compound & symmetry & theory & remark & E$_{form}$ [eV atom⁻¹] & measured \\
\hline
InCl3 & C2/m & r2SCAN+D3(BJ) & - & -1.43 & formation enthalpy -128.4 kcal/mol (298 K) \\
Co$_3$Ni$_2$ & R$\bar{3}$m & GGA-PBEsol & - & 0.00 & - \\
Y4IrIn & F-43m & MS-B86bl & doubtful: it includes the strain energy of another functional's geometry & -0.60 & - \\
NbCo$_3$NiAg & R3m & DFT-LDA & - & -0.08 & - \\
La$_6$Sn$_3$O$_2$ & I4/mmm & r²SCAN & - & -1.71 & - \\
ordered In$_{0.5}$Al$_{0.5}$S$_{0.25}$Se$_{0.75}$ & Pm & HSE06+D3(BJ) & - & -0.75 & - \\
SrYO & C2/m & HSE & doubtful: it includes the strain energy of another functional's geometry & -2.01 & - \\
Ta$_5$W$_4$Pd & P4/mmm & PET-MAD-S 1.6 (machine-learned potential) & - & -0.12 & - \\
MoCoGa & I4mm & HSE & doubtful: it includes the strain energy of another functional's geometry & -0.04 & - \\
Cd4HgO5 & C2/m & GGA-PBEsol & - & -0.89 & - \\
Ge$_4$Se$_5$O$_3$ & P1 & MACE-MPA-0 (machine-learned potential) & - & -0.73 & - \\
CGe$_3$ & Pmmn & GGA-PBEsol & - & 0.41 & - \\